Cu₃Ni₄ZrO₁₂ (space group Im3̄, No. 204); r2SCAN+U; universal anisotropic index 0.03
CIPS (CuInP2S6) (space group Cc), electrons; r2SCAN + SOC; maximum power factor divided by relaxation time at 600 K with a Seebeck coefficient magnitude of at least 100 μV/K 7.2 ×10¹⁰ W/(m K² s)
Pt₆In₅B₂ (space group P6̄2m, No. 189); DFT-r2SCAN; zz component of the Pt electric-field-gradient tensor in its principal axis system 13.3 ×10²¹ V/m²; asymmetry parameter η of the Pt EFG tensor 0.99
YPtGa₂Al₄ (space group P4/mmm, No. 123); DFT-r2SCAN; zz component of the Pt electric-field-gradient tensor in its principal axis system 8.69 ×10²¹ V/m²; asymmetry parameter η of the Pt EFG tensor 0.00